Calculated properties

IGZO (No. 160), Ga-site Ta (Ta_Ga), ordered structure, +2 charge state by HSE (remark: its small supercell probably lowers the symmetry) -> smallest eigenvalue of the on-site force-constant matrix of Ta 32.5 eV/Å², intermediate principal on-site spring constant k_mid of tantalum 47.2 eV/Å², largest eigenvalue of the on-site force-constant matrix of Ta 47.2 eV/Å²
zinc-blende gallium monoarsenide, interstitial B (B_i) by r²SCAN with HSE06 band edges (remark: a lower state may be missing) -> most positive thermodynamically stable charge state 1 e, lowest value of q among the stable charge states -1 e
SF6 adsorbed on unsupported graphene, associative (non-dissociative) adsorption at 0.77 nm⁻² by r²SCAN+rVV10 -> net charge of the adsorbed species by Bader partitioning -0.02 e, adsorbate-induced work-function shift, Δφ -0.02 eV
monoclinic (P21/c) Hf0.5Zr0.5O2 with Ce on 6.25% of the cation sites, clamped to the polar phase's (001) plane at -2% biaxial strain, in its own lowest orientation, one quasi-random Hf15Zr15Ce2O64 cell by r²SCAN+rVV10 (remark: not checked against measurements) -> relative energy with respect to the ferroelectric Pca2_1 film -14.2 meV per formula unit
non-crystalline SiCN hydrogenated to 21 at.% H (cell formula Si46N32C26H28), one CH4 molecule, bottleneck of one supercell, Si7C5N2 ring, centered 1.33 Å from the nearest atom of the pristine host, shortest guest–host distance 1.50 Å for H···H by r²SCAN+rVV10 (remark: not checked against measurements; the glass is a bond-switching model; bonds of the glass change; for the intact gas, which may also react with the glass) -> E_TS − E_gas for permeation (TS: highest point of the easiest path through the glass, gas: free-gas reference state) 5.00 eV, energy barrier for diffusion along the easiest path through the glass (highest point minus lowest-energy site) 5.39 eV, zero-point vibrational energy correction to the permeation barrier height 0.18 eV
bare α-Al2O3(0001), surface Al atom (bonded to 3 O and H; 0.3 Å above the adsorbate-free surface's top heavy atom) beside intact adsorbed SiHMe3, coverage 0.73 per nm² by r²SCAN ΔSCF on r²SCAN+rVV10 geometries (remark: its lab check passed, but had no case like this; at best metastable, as a reacted form is lower) -> Al 2p3/2 relative binding energy (substrate line set to zero) -0.14 eV, Al 2p3/2 core-level shift excluding final-state screening, relative to the same line of the substrate -0.37 eV, final-state (screening) contribution to the Al 2p3/2 binding energy shift from the substrate line 0.23 eV
bare Mo(110) surface relative to amorphous SiO2 with 4.1 OH nm⁻², initial uptake of MoCl5 after the inhibitor acetone (100 Pa; a layer with a one-molecule gap in each cell wherever it stays), precursor pressure at the surface 10 Pa by transition-state theory on rev-vdW-DF2//r²SCAN+rVV10 (no better than guessing on published processes) (remark: this method missed its lab check on sticking probabilities; first steps on ideal surfaces, not a film's selectivity; one patch of a glass that a learned potential made; the slab has a lower form; this approach missed its lab check on selectivity; uptake on Mo(110) is rough; uptake on SiO2 may be too low) -> lg of the substrate-to-substrate uptake rate ratio, Mo(110) divided by SiO2, T = 250 °C 2.0, lg of the substrate-to-substrate uptake rate ratio, Mo(110) divided by SiO2, T = 400 °C 2.5, lg of the substrate-to-substrate uptake rate ratio, Mo(110) divided by SiO2, T = 550 °C 2.8
amorphous SiO2 with 4.1 OH per nm², dimethylbis(methylcyclopentadienyl)hafnium adsorbed on a full inhibitor layer of (dimethylamino)trimethylsilane (bound by SiMe3(NMe2) + H* → SiC3H9* + C2H7N; 2.8 per nm²), less one molecule per cell,, 1.45 nm² cell, gas at 10 Pa by transition-state theory on rev-vdW-DF2//r²SCAN+rVV10 (remark: not checked against measurements; one patch of a glass that a learned potential made; the slab has a lower form; with estimated vibrations) -> log10 of the equilibrium fractional coverage by the intact molecule at 250 °C, ignoring reactions -7.7
InGaZnO4 (space group R3m) doped with 3.1×10²¹ cm⁻³ W on 25% of the In sites, layered Ga/Zn ordering, periodically repeated neutral impurities, r2SCAN lattice of the pure host crystal, spin-orbit coupling not included by TASK on r²SCAN geometries (remark: the same calculation in HSE06 missed its lab check; dopant states pin the Fermi level, so the carrier count is an estimate) -> Fermi level position above the VBM 3.312 eV, increase in the optical gap ΔE_g,opt 0.643 eV
decomposition of surface-bound SiCl(CH3)3 to surface-bound Si(CH3)3 and chlorine adatom on Ru(0001) by rev-vdW-DF2 (remark: this method missed its lab check) -> activation energy from the adsorbed reactant 0.54 eV, transition-state energy referenced to the vapour-phase reactant -0.16 eV
diamond cubic elemental silicon, interstitial Cu (Cu_i), defects of charge +1 at 1 × 10²⁰ cm⁻³, no scattering by free electrons or holes by PBEsol (partly with r²SCAN force constants) + T-matrix and Boltzmann transport (remark: the same calculation in r2SCAN missed its lab check on dopants that give free carriers) -> lattice thermal conductivity suppression (1 − κ_L/κ_L,0) at 300 K 50 %, thermal resistivity increment ΔW (300 K) 7.5 m K/kW
Al2O3/Al0.25Ga0.75N(0001) stack, Al atom (bonded to 4 O at 1.74 to 1.86 Å; 2.3 Å from the defect's centre; 4.1 Å into the amorphous Al2O3 from the interface at the N face (000-1) of Al0.25Ga0.75N) at an O vacancy (charge 0; 3.2 Å into the amorphous Al2O3 from the interface at the N face (000-1) of Al0.25Ga0.75N) in a stack by PBEsol ΔSCF on HSE06 geometries (remark: atoms' shifts narrowly missed their lab check; one small model of the interface; the glass has partly ordered; the frozen core made Al's shifts 12% off in test molecules) -> change in the same atom's Al 2p binding energy on introducing the defect -0.43 eV, Al 2p initial-state shift referenced to the same atom without the defect 0.03 eV, screening part of the defect-induced Al 2p core-level shift (same atom, with vs. without the defect) -0.46 eV
splitting of chemisorbed AlCl3F into adsorbed AlCl2F and a chlorine adatom on Al-terminated Al3Ti(110) by harmonic transition-state theory on rev-vdW-DF2 (remark: this method missed its lab check on barriers) -> 200 °C forward rate constant, log10(k/s⁻¹) 12.3, 300 °C forward rate constant, log10(k/s⁻¹) 12.3, 400 °C forward rate constant, log10(k/s⁻¹) 12.3, base-10 logarithm of the per-site reverse rate constant in s⁻¹ at 300 °C and unit coverages 9.5
adsorbed SiH3SiH2 on Si-terminated CoSi2(111) by rev-vdW-DF2 (remark: a bond is so stretched that an adsorbate may be little more than its pieces) -> net charge of the adsorbed species by Bader analysis -0.15 e, adsorbate-induced work function change, one adsorbate per 1.12 nm² -0.26 eV, highest harmonic vibrational frequency of the adsorbate 2130 cm-1
InGaZnO4 (space group R3m) doped with 1.4×10²¹ cm⁻³ Al on 11.1% of the Zn sites, layered Ga/Zn ordering, periodically repeated neutral impurities, r2SCAN lattice of the pure host crystal, spin-orbit coupling not included by r²SCAN (remark: not checked against measurements) -> band velocity at E_F normalised to the undoped value after correction for band folding by the dopant array 1, unfolded spectral weight at the Fermi level 99 %, Al-projected weight of the band at E_F 0.4 %, band weight on replaced host atom (undoped, at FS) 0.8 %
rutile tin(IV) oxide (No. 136), Sn-site Zn (Zn_Sn), at the chemical-potential limit giving the lowest formation energy, Δμ(Zn) = -2.18 eV, Δμ(Sn) = -3.41 eV (elemental references) by r²SCAN with HSE06 band edges (remark: the defect may not keep this charge in a larger cell; not checked against measurements) -> defect formation energy ΔH_D,q (q = +2, E_F = E_V) 4.12 eV
Mo(321) surface reaction CpH_ads → Cp_ads + H_ads by rev-vdW-DF2 -> length of the breaking C-H bond in the transition state 1.21 Å, magnitude of the imaginary vibrational wavenumber at the saddle point, slab kept rigid 204 cm-1, total net Bader charge of the adsorbed species in the TS geometry -0.54 e, ZPE correction to the forward barrier -0.06 eV
dissociative (e,2e) ionization of gas-phase InH(NH2)2 to NH2⁺ and neutral InH(NH2) by r²SCAN-D4//ωB97X-D3(BJ) (remark: not checked against measurements) -> thermochemical reaction threshold ΔE(0 K) 14.01 eV
H-terminated Ge(100)-(2×1), one H per surface dimer atom, SiH4 adsorbed, simulation cell cross-section 1.28 nm² by transition-state theory on rev-vdW-DF2//r²SCAN+rVV10 (remark: not checked against measurements) -> Arrhenius activation energy E_a,des for desorption of the intact molecule, T = 250 °C 0.08 eV, log10 of the rate coefficient for molecular desorption in s⁻¹ at 150 °C 12.8, log10 of the rate coefficient for molecular desorption in s⁻¹ at 250 °C 13.0, log10 of the rate coefficient for molecular desorption in s⁻¹ at 450 °C 13.2
bare W(110), Hf(NO3)4 adsorbed on a full inhibitor layer of acetylacetone (enol) (bound by Hacac → C5H7O2* + ½ H2; 2.7 per nm²), 1.48 nm² cell by transition-state theory on r²SCAN+rVV10 (remark: not checked against measurements; with estimated vibrations) -> Arrhenius activation energy E_a,des for desorption of the intact molecule, T = 250 °C 0.71 eV, log10(ν_des / s⁻¹) for desorption of the intact molecule at 250 °C 17.7, log10 of the rate coefficient for molecular desorption in s⁻¹ at 150 °C 9.1, log10 of the rate coefficient for molecular desorption in s⁻¹ at 250 °C 10.8, log10 of the rate coefficient for molecular desorption in s⁻¹ at 350 °C 11.9
amorphous Si3N4 with surface densities of 4.3 NH2 and 4.3 NH per nm², reaction nPrCOOH → C4H7O2* + H* (by O-H scission, opening one of the surface's Si-N bonds; nPrCOOH = butanoic acid), simulation cell cross-section 1.16 nm² by optB88-vdW//r²SCAN+rVV10 (remark: not checked against measurements; its edge-sharing tetrahedra may be unusually reactive; one patch of a glass that a learned potential made; the slab has a lower form) -> adsorbed-product state energy with respect to the isolated reactants -1.25 eV
LaIr5 (P6/mmm), r2SCAN structure by PBEsol + Boltzmann transport with a constant mean free path (remark: the same calculation in r2SCAN missed its lab check) -> ordinary Hall coefficient for B ∥ a and ω_cτ ≪ 1 at 295 K (R_H < 0 for electrons) 1.31 ×10⁻¹⁰ m³/C, ordinary Hall coefficient R_0 in the low-field limit (T = 295 K, H ∥ c, negative for electrons) 1.98 ×10⁻¹⁰ m³/C, direction-averaged initial slope dρ_H/dB of the ordinary Hall resistivity at 295 K (negative if electron-like) 1.53 ×10⁻¹⁰ m³/C
amorphous oxide with a metal composition of In:Ga:Zn = 3:1:1, In atom (bonded to 5 O; 3.71 Å from the defect) at an O vacancy holding one H (charge -1; as H on metal; the missing O was bonded to 2 In and 1 Zn; nearest metals Ga at 1.1 Å, Zn at 1.8 Å, Zn at 2.0 Å, In at 3.3 Å and Zn at 3.4 Å) by r²SCAN (remark: not checked against measurements; a learned potential made the glass; it may ionize in a larger cell; metals trap two of the electrons, and in HSE06 such forms are almost never as stable as charge +1; without the cell's charged background, about 0.2 eV higher per unit of positive charge; with the core hole its sign may differ) -> initial-state indium 1s core-electron binding energy minus its mean value in the film without defects 0.31 eV, change in the atom's initial-state In 1s binding energy on introducing the defect 0.03 eV
a-Ta2O5 (4.7 OH/nm²), reaction O-H* + Mo(NtBu)2(NMe2)2 → O-Mo(NtBu)(NHtBu)(NMe2)2* (Mo(NtBu)2(NMe2)2 = bis(tert-butylimido)bis(dimethylamido)molybdenum), simulation cell cross-section 1.27 nm² by r²SCAN+rVV10 (remark: this method missed its lab check on barriers; crowded by its periodic images; one patch of a glass that a learned potential made; the slab has a lower form) -> saddle-point energy relative to the isolated reactants -1.29 eV